* cubic NiAl (Pm-3m, cubic), ledge along [1-11] on the (110)-oriented surface, unreconstructed, one layer high, from the vicinal (6 5 -1) surface with terraces 12.9 Å wide: RPBE on rescaled PBEsol geometries (remark: the same calculation in r2SCAN+rVV10 missed its lab check) ledge formation energy per edge repeat unit 578 meV, ledge energy per unit length 114.4 meV/Å
* cubic Pt (Fm-3m, cubic), unsupported nanowire of diameter 0.74 nm with its axis along [110], made, 8 atoms per repeat: r2SCAN on rescaled PBEsol geometries (remark: this method missed its lab check on elements' work functions) work function Φ 5.41 eV
* reaction Ru(C6H6)(chd)* → Ru(C6H6)* + chd* on Ru(0001) precovered with 7.5 H per nm², 1.59 nm² cell, chd: 1,3-cyclohexadiene: optB88-vdW//rev-vdW-DF2 (remark: the same calculation in rev-vdW-DF2 missed its lab check on clean surfaces' barriers; the clean surface's value is doubtful; only an estimate, as no saddle converged; it binds differently on the clean surface) transition-state energy relative to that on the clean surface, both referenced to the gas phase 1.85 eV
* gas-phase reaction CoCl2(C2H4) → CoCl2 + C2H4: r2SCAN-D4//PBE0-D3(BJ) (remark: this method missed its lab check) bond dissociation enthalpy (BDE) at 298 K 72.2 kJ mol⁻¹
* Ga2O3 (amorphous), O atom (bonded to 3 Ga; 2.80 Å from the defect) at an O vacancy (charge 0; the missing O was bonded to 3 Ga; nearest metals Ga at 1.5 Å, Ga at 1.7 Å, Ga at 2.2 Å, Ga at 3.3 Å and Ga at 3.5 Å): DFT (r2SCAN) (remark: such values missed their lab check; a learned potential made the glass) ¹⁷O quadrupole coupling constant (C_Q) 5.70 MHz, EFG asymmetry parameter η 0.11
* amorphous In-Ga-Zn-O (In:Ga:Zn = 2:3:1), Ga atom (neighbours O at 1.78, 1.94 and 1.95 Å; H at 1.54 Å; nearest metal Ga at 3.08 Å; 1.54 Å from the defect) at interstitial H (charge -1; as H on metal; nearest metals Ga at 1.5 Å, Ga at 1.9 Å, Ga at 3.1 Å, Ga at 3.6 Å and In at 3.8 Å): LAK ΔSCF on r2SCAN geometries (remark: not checked against measurements; a learned potential made the glass; usually not the lowest form at this charge; includes a lasting rearrangement of the glass; without the cell's charged background, about 0.2 eV higher per unit of positive charge) Ga 2p chemical shift in binding energy, referenced to the average of all Ga sites in the defect-free film -0.11 eV
* vapor-phase ligand exchange between MoO2Cl2 and SiH3N(CH3)2 giving MoO2(N(CH3)2)Cl and SiH3Cl: transition-state theory with Eckart tunneling on CCSD(T)//ωB97X-D3(BJ) (remark: not checked against measurements; its basis overbinds saddles with such heavy atoms, so the barrier is probably too low) log10 k at 100 °C (high-pressure limit, k in cm³ molecule⁻¹ s⁻¹) -18.5, log10 k at 200 °C (high-pressure limit, k in cm³ molecule⁻¹ s⁻¹) -18.0, log10 k at 300 °C (high-pressure limit, k in cm³ molecule⁻¹ s⁻¹) -17.6, log10 k at 400 °C (high-pressure limit, k in cm³ molecule⁻¹ s⁻¹) -17.4
* sinoite (Si2N2O), Fe_Si defect, charge -1, spin 5/2, about C1 symmetry, nucleus: N with 2 Si at 1.67 to 1.68 Å and 1 Fe at 1.89 Å, 1.89 Å from the atom with the most spin: PBEsol on HSE06 geometries a_iso(¹⁴N) 3.65 MHz, dipolar hyperfine coupling T of ¹⁴N (A∥ = A_iso + 2T) -0.91 MHz, spin-up minus spin-down electron count in the atom's Voronoi cell 0.215 electrons
* Ge, Ru_i defect: r2SCAN with HSE06 band edges (remark: an unsure finite-size correction; a lower state may be missing; this method missed its lab check on levels) zero-phonon transition energy for electron capture by the q = 0 defect 0.38 eV, E_rel (e⁻ capture at q = 0) 0.20 eV, avg. phonon energy (e⁻ capture at q = 0) 18 meV, classical barrier for nonradiative electron capture in the 0 charge state 0.04 eV
* interfacial C at coincident Mo(110)/3C-SiC(111) (Si-terminated), one solute atom per 0.84 nm², matched at 6:5 surface cells, rotated by 19.5°, SiC strained by 2.3% and 0.2%: DFT (r2SCAN) (remark: not checked against measurements; an idealized interface, with no sites tried inside the SiC) EFS^seg, bulk Mo interstitial site to Mo fracture surface (negative if bound) -1.79 eV
* hydroxylated α-Al2O3(0001) surface with 15.3 bridging OH groups per nm², C atom (in a molecule with no bond to the surface; bonded to 3 H and C; one of 2 alike) of intact adsorbed iPrOH, coverage 0.73 per nm²: r2SCAN ΔSCF on r2SCAN+rVV10 geometries C 1s binding energy (referenced to the vacuum level of the adsorbate-free surface, calibrated to one measured line) 289.60 eV
* gaseous SeO2(OH), name: hydroxodioxoselenium: ωB97M-V//ωB97X-D3(BJ) energy change of the anion on relaxation from the neutral geometry -0.50 eV
* amorphous indium zinc oxide with an atomic In:Zn ratio of 1:2, metal with a share of the trapped electrons at interstitial H (charge -1; with two electrons trapped on metals): DFT (r2SCAN) (remark: such values missed their lab check; a learned potential made the glass; most sites may ionize in a larger cell; most sites are probably less stable than at charge +1) absolute ⁶⁷Zn C_Q (mean of 4 sites where that metal is Zn) 17.9 MHz, minimum magnitude of the ⁶⁷Zn quadrupolar coupling constant C_Q over 4 sites where that atom is Zn 14.8 MHz, ⁶⁷Zn C_Q magnitude (max of 4 Zn sites) 22.9 MHz, 1σ variation over 4 Zn sites in the unsigned ⁶⁷Zn NMR quadrupolar coupling C_Q 3.5 MHz
* reaction GeClBr(g) → GeBr(g) + Cl(g): ωB97M-V//ωB97X-D3(BJ) (remark: not checked against measurements) BDE(0 K) 4.02 eV
* polar orthorhombic (Pca21) Hf0.5Zr0.5O2 with Ce on 6.25% of the cation sites, (001) film at -3% biaxial strain, one quasi-random Hf15Zr15Ce2O64 cell, uniform polarization reversal through the tetragonal structure: DFT-PBEsol (remark: not checked against measurements) polarization switching barrier 46.1 meV per formula unit, ΔE between final and initial polarization states, E_final − E_initial, with dopants kept on their original sites 2.6 meV per formula unit, Ps along c (ΔP/2) 60.3 μC/cm²
* Pca21-phase HfO2 with aluminum on 6.25% of its cation sites, 1.56% of its O sites vacant to compensate and a further 1.56% vacant without compensation, stress-free, one quasi-random Hf30Al2O62 cell, single domain, axis 1 the long one and 3 along the polarization as counted from fluorite: DFT-PBEsol (remark: not checked against measurements) elastic stiffness C44 74 GPa, elastic stiffness C55 68 GPa, elastic stiffness C66 112 GPa
* reaction S2F2(g) → SSF(g) + F(g), parent molecule: disulfur difluoride: CCSD(T)//ωB97X-D3(BJ) (remark: not checked against measurements) BDE(0 K) 3.10 eV
* NH* + O* → OH* + N* on Mo(111): rev-vdW-DF2 (remark: this method missed its lab check) reaction barrier referenced to the separately adsorbed reactants 0.59 eV
* the gas-phase reaction V(NEtMe)4 + NH3 → V(NH2)(NEtMe)3 + HNEtMe: ωB97M(2)//PBE0-D3(BJ) (remark: not checked against measurements; the barrier from the reactants' complex may be much higher) single-step enthalpy of the transition state relative to separated reactants at 298 K 58.6 kJ mol⁻¹
* 4H-SiC (P63mc), interstitial B, net spin 1 μB at charge 0 and 0 μB at charge -1: HISS + one-dimensional multiphonon theory with HSE06 coupling (remark: one charge is never the lowest (negative U); such values missed their lab check badly, and real capture can be far faster) direct multiphonon electron capture cross-section at room temperature, charge state 0 1e-14 cm²
* gaseous MoH5, name: molybdenum pentahydride: ωB97M-V//ωB97X-D3(BJ) Mo 4d character of the orbital vacated on vertical ionization 96 %, root-mean-square orbital radius r_rms of the electron removed by vertical ionization 1.1 Å
* gas-phase dissociative ionization e⁻ + SiCl3(NHtBu) → SiCl3⁺ + NHtBu + 2 e⁻: B2GP-PLYP-D3(BJ)//ωB97X-D3(BJ) (remark: not checked against measurements) thermochemical threshold at 0 K 12.31 eV
* amorphous indium gallium oxide with an atomic In:Ga ratio of 1:1, In atom (with a share of the trapped electrons; neighbours O at 2.12, 2.34, 2.34, 2.40 and 2.43 Å; nearest metal In at 2.93 Å; 4.24 Å from the defect) at interstitial H (charge -1; as a hydroxyl; nearest metals Ga at 2.5 Å, In at 2.6 Å, Ga at 2.8 Å, In at 3.2 Å and In at 3.3 Å): DFT (r2SCAN) (remark: such values missed their lab check, which had only other elements; a learned potential made the glass; metals trap two of the electrons, and in HSE06 such forms are almost never as stable as charge +1) ¹¹⁵In quadrupolar coupling constant C_Q -265 MHz, EFG asymmetry parameter η 0.47
* cubic boron arsenide, copper-on-boron substitution, charge -2, no free-carrier scattering, 1e20 defects/cm³: r2SCAN + T-matrix and Boltzmann transport (remark: this method missed its lab check on dopants that give free carriers) phonon thermal conductivity at room temperature with the defect's mass mismatch but unchanged force constants 274 W m-1 K-1, phonon thermal conductivity at room temperature with defect-induced force-constant changes but no mass difference 199 W m-1 K-1
* Li atom dissolved interstitially in amorphous Y2Si2O7, charge +1, mean over cells: DFT (r2SCAN) (remark: a learned potential made the glass) q_Bader(Li) at the starting point of migration 0.91 e, net spin moment at the start of migration 0 μ_B, Li nearest-neighbor distance before migration 1.87 Å, E_strain(IS) of the amorphous host, migration 0.54 eV
* CH3CHCH2 adsorbed on Co/Si-terminated CoSi(100): rev-vdW-DF2 ΔZPE_ads 0.05 eV, total net Bader charge summed over the adsorbate atoms -0.20 e, adsorption-induced work function change at a coverage of one adsorbate per 1.17 nm² -0.40 eV, ω_max of the adsorbate (harmonic) 3067 cm-1
* a regular O atom near the interface of amorphous Al2O3 on amorphous InGaZnO4, 6.6 Å into the amorphous InGaZnO4 from interface 2, total charge +1, reaction: O-H → H on another O, sought towards the channel's middle: hybrid DFT (HSE06) (remark: one path at one site in one model; may include a change elsewhere in the stack; not checked against measurements) ΔE‡ (forward) 1.37 eV
* amorphous In-Ga-Zn oxide (In:Ga:Zn = 2:1:1), In atom (bonded to 5 O at 2.11 to 2.19 Å), defect-free, quenched sample 3: HSE06 on r2SCAN geometries (remark: such values missed their lab check, which had only other elements; a learned potential made the glass) ¹¹⁵In quadrupolar coupling constant C_Q 273 MHz
* an isolated pair of neutral C and Ag atoms, lowest electronic state found, spin-unrestricted: scalar-relativistic CCSD(T) (remark: unlike r2SCAN's) N↑ − N↓ at 1 Å separation 1, N↑ − N↓ at 1.1 Å separation 1, N↑ − N↓ at 1.2 Å separation 1, N↑ − N↓ at 1.3 Å separation 1, N↑ − N↓ at 1.4 Å separation 1, N↑ − N↓ at 1.5 Å separation 1
* diamond (100) surface, initially bare with (2×1) symmetric dimers, with 15.8 × 10¹⁴ F atoms/cm² adsorbed, reaction F(g) → F(surface), 1.01 nm² cell: HSE06//r2SCAN+rVV10 (remark: r2SCAN+rVV10 missed its lab check on metals; r2SCAN+rVV10's magnetism here may be an artefact) average reaction energy from zero to this coverage -4.49 eV
* hydroxylated α-cristobalite SiO2(101) with 4.9 single silanols per nm², reaction O-AlMe(OiPr)* → O-AlMe(OH)* + MeCH=CH2 (alkene elimination; following O-H* + AlMe2(OiPr) → O-AlMe(OiPr)* + CH4; the grafted Al is bonded to one O and one OH of the surface), 1.63 nm² cell: ωB97M-V//r2SCAN+rVV10 (remark: not checked against measurements) ΔE‡ 2.28 eV, reverse barrier from the adsorbed products 1.37 eV
* TiO2 in the rutile structure with Ge occupying 1 of the Ti sites in 8 formula units, (110) film at +2% biaxial strain, space group Cm, the ideal rutile cell's axes a ≤ b: DFT-PBEsol (remark: the same calculation in r2SCAN+rVV10 missed its lab check; functionals disagree on whether it's polar; for one orientation of the dopants; the soft mode is very sensitive to the pseudopotentials; the cell is polar, so this may be a frozen ferroelectric's response; r2SCAN+rVV10 missed a lab check of how strain shifts anatase's soft mode; undoped rutile TiO2 comes out much too soft) soft-mode frequency along the a axis 35 cm-1, polar soft-mode frequency ωSM along b 35 cm-1, soft-mode frequency (E ∥ c) 46 cm-1, fraction of the a-axis ionic permittivity due to the soft mode 0.33, b-axis soft-mode contribution normalized to the b-axis ionic dielectric constant 0.33, soft-mode fraction of the ionic dielectric tensor component ε_ion,cc 0.12